Simulation summary

the aqueous cleavage of the Si-H bond of Si(OSiH3)3-H (a cluster model of silicon's native oxide) by water (helped by H3PO4), 3 further explicit waters, etchant at 1 mol/L, associative path; ωB97M-V/SMD//B3LYP-D4 (remark: this method missed its lab check; the change with temperature is unreliable); maximum Gibbs energy rise from the reactants or any minimum to a later transition state at 80 °C 125.6 kJ mol⁻¹; log10 of the pseudo-first-order Eyring rate constant per bond in s⁻¹ at 80 °C and 1 mol/L etchant -5.7; maximum Gibbs energy rise from the reactants or any minimum to a later transition state at 160 °C 142.8 kJ mol⁻¹; log10 of the pseudo-first-order Eyring rate constant per bond in s⁻¹ at 160 °C and 1 mol/L etchant -4.3
the aqueous cleavage of the Si-O bond of Si(OH)3-OPO(OH)2 (a cluster model of phosphosilicate glass) by water, 3 further explicit waters, in pure water, associative path; ωB97M-V/SMD//B3LYP-D4 (remark: this method missed its lab check; the change with temperature is unreliable); maximum Gibbs energy rise from the reactants or any minimum to a later transition state at 80 °C 47.7 kJ mol⁻¹; log10 of the per-bond transition state theory rate in s⁻¹ at 80 °C in pure H2O 5.8; maximum Gibbs energy rise from the reactants or any minimum to a later transition state at 160 °C 54.4 kJ mol⁻¹; log10 of the per-bond transition state theory rate in s⁻¹ at 160 °C in pure H2O 6.4
aqueous VO(OH)₂-OVO(OH)₂ + HF + H₃O⁺ reaction (V–O cleavage, V₂O₅ cluster model), 3 further explicit waters, etchant at 1 mol/L, its parts already together, a path on which the metal first binds the new group; ωB97M-V/SMD//B3LYP-D4 (remark: this method missed its lab check; the change with temperature is unreliable; the metal has fewer neighbors than in many solids, so may react far more easily than its film; the metal may hold too few waters; ωB97M-V's barriers on metals are below measured ones; forms with a further bridge, which can be much lower, were left out); maximum Gibbs energy rise from the reactants or any minimum to a later transition state at 80 °C 56.4 kJ mol⁻¹; log10 of the pseudo-first-order Eyring rate constant per bond in s⁻¹ at 80 °C and 1 mol/L preassociated etchant 4.5
wet-etch reaction in which HF in water breaks the Si-Si bond of silicon modeled as a Si(SiH₃)₂(OH)-SiH₃ cluster, 4 further explicit waters, etchant at 1 mol/L, associative path; ωB97M-V/SMD//B3LYP-D4 (remark: this method missed its lab check; the change with temperature is unreliable); maximum Gibbs energy rise from the reactants or any minimum to a later transition state at 80 °C 101.3 kJ mol⁻¹; log10 of the pseudo-first-order Eyring rate constant per bond in s⁻¹ at 80 °C and 1 mol/L etchant -2.1
aqueous oxidation of the Si-Si bond of Si(SiH3)(PH2)(OH)-SiH3 (a cluster model of silicon with phosphorus) by H2O2, 3 further explicit waters, etchant at 1 mol/L, multistep oxidation; ωB97M-V/SMD//B3LYP-D4 (remark: this method missed its lab check; the change with temperature is unreliable); maximum Gibbs energy rise from the reactants or any minimum to a later transition state at 80 °C 120.7 kJ mol⁻¹; log10 of the pseudo-first-order Eyring rate constant per bond in s⁻¹ at 80 °C and 1 mol/L etchant -5.0
the aqueous cleavage of the In-O bond of In(OH)2(H2O)-OZn(OH)(H2O)2 (a cluster model of an oxide of In, Ga, Zn or Sn, such as IGZO or ITO) by F⁻, 3 further explicit waters, etchant at 1 mol/L, a path on which the metal first binds the new group; ωB97M-V/SMD//B3LYP-D4 (remark: this method missed its lab check; the change with temperature is unreliable; the metal has fewer neighbors than in many solids, so may react far more easily than its film; the metal may hold too few waters; ωB97M-V's barriers on metals are below measured ones; forms with a further bridge, which can be much lower, were left out); maximum Gibbs energy rise from the reactants or any minimum to a later transition state at 80 °C 46.4 kJ mol⁻¹; log10 of the pseudo-first-order Eyring rate constant per bond in s⁻¹ at 80 °C and 1 mol/L etchant 6.0
F⁻-mediated splitting of Si(OH)₃-OSiH₃ (SiO₂ model cluster) at its Si–O bond under aqueous conditions, 2 further explicit waters, etchant at 1 mol/L, associative path; ωB97M-V/SMD//B3LYP-D4 (remark: this method missed its lab check; the change with temperature is unreliable); maximum Gibbs energy rise from the reactants or any minimum to a later transition state at 80 °C 51.6 kJ mol⁻¹; log10 of the pseudo-first-order Eyring rate constant per bond in s⁻¹ at 80 °C and 1 mol/L etchant 5.2
the aqueous cleavage of the Si-C bond of SiF3-CH3 (a cluster model of a low-k organosilicate) by HF, 1 further explicit water, etchant at 1 mol/L, associative path; ωB97M-V/SMD//B3LYP-D4 (remark: this method missed its lab check; the change with temperature is unreliable); maximum Gibbs energy rise from the reactants or any minimum to a later transition state at 80 °C 154.5 kJ mol⁻¹; log10 of the pseudo-first-order Eyring rate constant per bond in s⁻¹ at 80 °C and 1 mol/L etchant -10.0
the aqueous cleavage of the Si-O bond of SiH3-OH by F⁻, 3 further explicit waters, etchant at 1 mol/L, associative path; ωB97M-V/SMD//B3LYP-D4 (remark: this method missed its lab check; the change with temperature is unreliable; rough, as its top isn't a saddle); maximum Gibbs energy rise from the reactants or any minimum to a later transition state at 80 °C 91.3 kJ mol⁻¹; log10 of the pseudo-first-order Eyring rate constant per bond in s⁻¹ at 80 °C and 1 mol/L etchant -0.6
aqueous cleavage of the Ge-Ge bond of Ge(GeH3)(OH)2-GeH3 (a cluster model of germanium) by acid hydrolysis with H3O⁺, 3 further explicit waters, etchant at 1 mol/L, direct path with no adduct; ωB97M-V/SMD//B3LYP-D4 (remark: this method missed its lab check; the change with temperature is unreliable; probably too high, as the hydronium must stay beside the bond; ωB97M-V's barriers for Ge and SiGe are far above those from measured etch rates); maximum Gibbs energy rise from the reactants or any minimum to a later transition state at 80 °C 186.9 kJ mol⁻¹; log10 of the pseudo-first-order Eyring rate constant per bond in s⁻¹ at 80 °C and 1 mol/L etchant -14.8; maximum Gibbs energy rise from the reactants or any minimum to a later transition state at 160 °C 204.3 kJ mol⁻¹; log10 of the pseudo-first-order Eyring rate constant per bond in s⁻¹ at 160 °C and 1 mol/L etchant -11.7
the aqueous cleavage of the Zr-O bond of Zr(OH)3-OSi(OH)3 (a cluster model of a silicate of Zr) by acid hydrolysis with H3O⁺, 3 further explicit waters, etchant at 1 mol/L, hydrolysis; ωB97M-V/SMD//B3LYP-D4 (remark: this method missed its lab check; the change with temperature is unreliable; the metal has fewer neighbors than in many solids, so may react far more easily than its film; the metal may hold too few waters; ωB97M-V's barriers on metals are below measured ones; forms with a further bridge, which can be much lower, were left out); maximum Gibbs energy rise from the reactants or any minimum to a later transition state at 80 °C 65.2 kJ mol⁻¹; log10 of the pseudo-first-order Eyring rate constant per bond in s⁻¹ at 80 °C and 1 mol/L etchant 3.2; maximum Gibbs energy rise from the reactants or any minimum to a later transition state at 160 °C 67.7 kJ mol⁻¹; log10 of the pseudo-first-order Eyring rate constant per bond in s⁻¹ at 160 °C and 1 mol/L etchant 4.8
aqueous cleavage of the Si-O bond of SiH(SiH3)2-OH (a cluster model of silicon) by HF with H3O⁺, 3 further explicit waters, etchant at 1 mol/L, its parts already together, associative path; ωB97M-V/SMD//B3LYP-D4 (remark: this method missed its lab check; the change with temperature is unreliable); maximum Gibbs energy rise from the reactants or any minimum to a later transition state at 80 °C 53.0 kJ mol⁻¹; log10 of the pseudo-first-order Eyring rate constant per bond in s⁻¹ at 80 °C and 1 mol/L preassociated etchant 5.0
the aqueous cleavage of the Ge-O bond of Ge(OH)3-OGeH3 (a cluster model of GeO2) by H3PO4, 3 further explicit waters, etchant at 1 mol/L, associative path; ωB97M-V/SMD//B3LYP-D4 (remark: this method missed its lab check; the change with temperature is unreliable); maximum Gibbs energy rise from the reactants or any minimum to a later transition state at 80 °C 47.4 kJ mol⁻¹; log10 of the pseudo-first-order Eyring rate constant per bond in s⁻¹ at 80 °C and 1 mol/L etchant 5.9; maximum Gibbs energy rise from the reactants or any minimum to a later transition state at 160 °C 66.4 kJ mol⁻¹; log10 of the pseudo-first-order Eyring rate constant per bond in s⁻¹ at 160 °C and 1 mol/L etchant 5.0
aqueous-phase silicon–nitrogen bond scission by two HF in silicon nitride modeled as the Si(OH)₃-N(SiH₃)₂ cluster, 3 further explicit waters, etchant at 1 mol/L, its parts already together, associative path; ωB97M-V/SMD//B3LYP-D4 (remark: this method missed its lab check; the change with temperature is unreliable; ωB97M-V's Si-N barriers are far below those from measured etch rates); maximum Gibbs energy rise from the reactants or any minimum to a later transition state at 80 °C 74.1 kJ mol⁻¹; log10 of the pseudo-first-order Eyring rate constant per bond in s⁻¹ at 80 °C and 1 mol/L preassociated etchant 1.9
the aqueous cleavage of the In-O bond of In(OH)2(H2O)-OSn(OH)3 (a cluster model of an oxide of In, Ga, Zn or Sn, such as IGZO or ITO) by water, 3 further explicit waters, in pure water, hydrolysis; ωB97M-V/SMD//B3LYP-D4 (remark: this method missed its lab check; the change with temperature is unreliable; the metal has fewer neighbors than in many solids, so may react far more easily than its film; the metal may hold too few waters; ωB97M-V's barriers on metals are below measured ones; forms with a further bridge, which can be much lower, were left out); maximum Gibbs energy rise from the reactants or any minimum to a later transition state at 80 °C 38.9 kJ mol⁻¹; log10 of the per-bond transition state theory rate in s⁻¹ at 80 °C in pure H2O 7.1; maximum Gibbs energy rise from the reactants or any minimum to a later transition state at 160 °C 42.3 kJ mol⁻¹; log10 of the per-bond transition state theory rate in s⁻¹ at 160 °C in pure H2O 7.9
Ge–Si oxidation by HO₂⁻(aq) in SiGe modeled as the GeH(SiH₃)F-SiH₃ cluster, 3 further explicit waters, etchant at 1 mol/L, multistep oxidation; ωB97M-V/SMD//B3LYP-D4 (remark: this method missed its lab check; the change with temperature is unreliable; ωB97M-V's barriers for Ge and SiGe are far above those from measured etch rates); activation free energy at 80 °C (largest rise from the reactants or any earlier minimum, on or off the pathway) 41.9 kJ mol⁻¹; log10 of the pseudo-first-order Eyring rate constant per bond in s⁻¹ at 80 °C and 1 mol/L etchant 6.7
aqueous Si(OSiH₃)₂Cl-OSiH₃ + HF + H₃O⁺ reaction (Si–O cleavage, SiO₂ cluster model), 3 further explicit waters, etchant at 1 mol/L, its parts already together, associative path; ωB97M-V/SMD//B3LYP-D4 (remark: this method missed its lab check; the change with temperature is unreliable); maximum Gibbs energy rise from the reactants or any minimum to a later transition state at 80 °C 81.1 kJ mol⁻¹; log10 of the pseudo-first-order Eyring rate constant per bond in s⁻¹ at 80 °C and 1 mol/L preassociated etchant 0.9
Ge–Ge scission by F⁻ in aqueous media (germanium modeled as the Ge(GeH₃)F₂–GeH₃ cluster), 3 further explicit waters, etchant at 1 mol/L, associative path; ωB97M-V/SMD//B3LYP-D4 (remark: this method missed its lab check; the change with temperature is unreliable; B3LYP-D4 and ωB97M-V disagree, so the saddle may be misplaced; ωB97M-V's barriers for Ge and SiGe are far above those from measured etch rates); maximum Gibbs energy rise from the reactants or any minimum to a later transition state at 80 °C 135.8 kJ mol⁻¹; log10 of the pseudo-first-order Eyring rate constant per bond in s⁻¹ at 80 °C and 1 mol/L etchant -7.2
SiF₃-CH₃ + H2O reaction (aqueous, NH₃-assisted, Si-C cleavage, low-k OSG cluster model), 3 further explicit waters, etchant at 1 mol/L, associative path; ωB97M-V/SMD//B3LYP-D4 (remark: this method missed its lab check; the change with temperature is unreliable); maximum Gibbs energy rise from the reactants or any minimum to a later transition state at 80 °C 144.8 kJ mol⁻¹; log10 of the pseudo-first-order Eyring rate constant per bond in s⁻¹ at 80 °C and 1 mol/L etchant -8.5
neutral aqueous hydrolysis of Si(OH)F₂–OSi(OH)₃ (a cluster mimicking SiO₂) at the Si–O bond, 3 further explicit waters, in pure water, associative path; ωB97M-V/SMD//B3LYP-D4 (remark: this method missed its lab check; the change with temperature is unreliable); maximum Gibbs energy rise from the reactants or any minimum to a later transition state at 80 °C 46.8 kJ mol⁻¹; log10 of the per-bond transition state theory rate in s⁻¹ at 80 °C in pure H2O 5.9; maximum Gibbs energy rise from the reactants or any minimum to a later transition state at 160 °C 63.5 kJ mol⁻¹; log10 of the per-bond transition state theory rate in s⁻¹ at 160 °C in pure H2O 5.3
the aqueous oxidation of the Si-Si bond of Si(GeH3)2(OH)-SiH3 (a cluster model of SiGe) by H2O2, 3 further explicit waters, etchant at 1 mol/L, multistep oxidation; ωB97M-V/SMD//B3LYP-D4 (remark: this method missed its lab check; the change with temperature is unreliable); maximum Gibbs energy rise from the reactants or any minimum to a later transition state at 80 °C 125.0 kJ mol⁻¹; log10 of the pseudo-first-order Eyring rate constant per bond in s⁻¹ at 80 °C and 1 mol/L etchant -5.6
the aqueous cleavage of the Ge-O bond of Ge(OH)2F-OSiH3 (a cluster model of SiGe's oxide) by HF, 3 further explicit waters, etchant at 1 mol/L, associative path; ωB97M-V/SMD//B3LYP-D4 (remark: this method missed its lab check; the change with temperature is unreliable); maximum Gibbs energy rise from the reactants or any minimum to a later transition state at 80 °C 37.9 kJ mol⁻¹; log10 of the pseudo-first-order Eyring rate constant per bond in s⁻¹ at 80 °C and 1 mol/L etchant 7.3
reaction of the HF₂⁻ anion with Si(NH₂)₃–N(CH₃)₂ (model compound for SiCN) that cleaves the Si–N linkage in water, 3 further explicit waters, etchant at 1 mol/L, associative path; ωB97M-V/SMD//B3LYP-D4 (remark: this method missed its lab check; the change with temperature is unreliable; ωB97M-V's Si-N barriers are far below those from measured etch rates); maximum Gibbs energy rise from the reactants or any minimum to a later transition state at 80 °C 32.0 kJ mol⁻¹; log10 of the pseudo-first-order Eyring rate constant per bond in s⁻¹ at 80 °C and 1 mol/L etchant 8.1
oxidation of the Si–Si bond in the silicon cluster model Si(SiH₃)(OH)F–SiH₃ by aqueous peracetic acid, 3 further explicit waters, etchant at 1 mol/L, multistep oxidation; ωB97M-V/SMD//B3LYP-D4 (remark: this method missed its lab check; the change with temperature is unreliable); maximum Gibbs energy rise from the reactants or any minimum to a later transition state at 80 °C 72.6 kJ mol⁻¹; log10 of the pseudo-first-order Eyring rate constant per bond in s⁻¹ at 80 °C and 1 mol/L etchant 2.1
reaction in which the OH⁻ anion, accompanied by the N(CH₃)₄⁺ cation, splits the Si–C bond of Si(OSiH₃)₃–CH₃ (a cluster model of a low-permittivity organosilicate) in water, 3 further explicit waters, etchant at 1 mol/L, its parts already together, associative path; ωB97M-V/SMD//B3LYP-D4 (remark: this method missed its lab check; the change with temperature is unreliable); maximum Gibbs energy rise from the reactants or any minimum to a later transition state at 80 °C 138.0 kJ mol⁻¹; log10 of the pseudo-first-order Eyring rate constant per bond in s⁻¹ at 80 °C and 1 mol/L preassociated etchant -7.5
rupture of the Si–N linkage of Si(OH)₃–NH₂ (a molecular model of silicon nitride) on reaction with the F⁻ ion in water, no further explicit waters, etchant at 1 mol/L, associative path; ωB97M-V/SMD//B3LYP-D4 (remark: this method missed its lab check; the change with temperature is unreliable; with so few waters the separated reactants lie too high, so the etchant seems too reactive; ωB97M-V's Si-N barriers are far below those from measured etch rates); maximum Gibbs energy rise from the reactants or any minimum to a later transition state at 80 °C 54.4 kJ mol⁻¹; log10 of the pseudo-first-order Eyring rate constant per bond in s⁻¹ at 80 °C and 1 mol/L etchant 4.8
HCl-mediated In–Sb bond scission in the InSb model cluster In(OH)₂(H₂O)-SbH₂ in water, 3 further explicit waters, etchant at 1 mol/L, its parts already together, a path on which the metal first binds the new group; ωB97M-V/SMD//B3LYP-D4 (remark: this method missed its lab check; the change with temperature is unreliable; the metal has fewer neighbors than in many solids, so may react far more easily than its film; the metal may hold too few waters; ωB97M-V's barriers on metals are below measured ones); maximum Gibbs energy rise from the reactants or any minimum to a later transition state at 80 °C 134.9 kJ mol⁻¹; log10 of the pseudo-first-order Eyring rate constant per bond in s⁻¹ at 80 °C and 1 mol/L preassociated etchant -7.1
the aqueous cleavage of the Si-N bond of Si(NH2)-NH at a corner of the cage Si4(NH)6, whose other corners bear H (a cluster model of silicon nitride) by acid hydrolysis with H3O⁺, 3 further explicit waters, etchant at 1 mol/L, associative path; ωB97M-V/SMD//B3LYP-D4 (remark: this method missed its lab check; the change with temperature is unreliable; ωB97M-V's Si-N barriers are far below those from measured etch rates); maximum Gibbs energy rise from the reactants or any minimum to a later transition state at 80 °C 13.0 kJ mol⁻¹; log10 of the pseudo-first-order Eyring rate constant per bond in s⁻¹ at 80 °C and 1 mol/L etchant 10.9; maximum Gibbs energy rise from the reactants or any minimum to a later transition state at 160 °C 21.2 kJ mol⁻¹; log10 of the pseudo-first-order Eyring rate constant per bond in s⁻¹ at 160 °C and 1 mol/L etchant 10.4
aqueous Si-N bond rupture in the Si(OSiH₃)₃-NHSiH₃ cluster model of Si oxynitride with OH⁻ as the etching species, 3 further explicit waters, etchant at 1 mol/L, associative path; ωB97M-V/SMD//B3LYP-D4 (remark: this method missed its lab check; the change with temperature is unreliable; ωB97M-V's Si-N barriers are far below those from measured etch rates); maximum Gibbs energy rise from the reactants or any minimum to a later transition state at 80 °C 52.1 kJ mol⁻¹; log10 of the pseudo-first-order Eyring rate constant per bond in s⁻¹ at 80 °C and 1 mol/L etchant 5.2
Si–C bond-breaking reaction of Si(CH₂SiH₃)₂(OH)-CH₂SiH₃ (a cluster modeling SiC or SiCO) with OH⁻ in water, 3 further explicit waters, etchant at 1 mol/L, associative path; ωB97M-V/SMD//B3LYP-D4 (remark: this method missed its lab check; the change with temperature is unreliable); maximum Gibbs energy rise from the reactants or any minimum to a later transition state at 80 °C 126.0 kJ mol⁻¹; log10 of the pseudo-first-order Eyring rate constant per bond in s⁻¹ at 80 °C and 1 mol/L etchant -5.8
the aqueous oxidation of the Si-H bond of Si-H at a corner of a ten-atom cage cut from silicon and capped with H, as on a (111) face (a cluster model of silicon) by HO2⁻, 3 further explicit waters, etchant at 1 mol/L, multistep oxidation; ωB97M-V/SMD//B3LYP-D4 (remark: this method missed its lab check; the change with temperature is unreliable; probably too high, as this functional overestimates saddles with a long O-O bond); maximum Gibbs energy rise from the reactants or any minimum to a later transition state at 80 °C 96.4 kJ mol⁻¹; log10 of the pseudo-first-order Eyring rate constant per bond in s⁻¹ at 80 °C and 1 mol/L etchant -1.4
silicon nitride wet-etch step in which water, aided by H₂SO₄, cleaves the Si-N bond of the model cluster SiF₃-N(SiH₃)₂ in aqueous solution, 3 further explicit waters, etchant at 1 mol/L, its parts already together, associative path; ωB97M-V/SMD//B3LYP-D4 (remark: this method missed its lab check; the change with temperature is unreliable; ωB97M-V's Si-N barriers are far below those from measured etch rates); maximum Gibbs energy rise from the reactants or any minimum to a later transition state at 80 °C 59.2 kJ mol⁻¹; log10 of the pseudo-first-order Eyring rate constant per bond in s⁻¹ at 80 °C and 1 mol/L preassociated etchant 4.1; maximum Gibbs energy rise from the reactants or any minimum to a later transition state at 160 °C 76.0 kJ mol⁻¹; log10 of the pseudo-first-order Eyring rate constant per bond in s⁻¹ at 160 °C and 1 mol/L preassociated etchant 3.8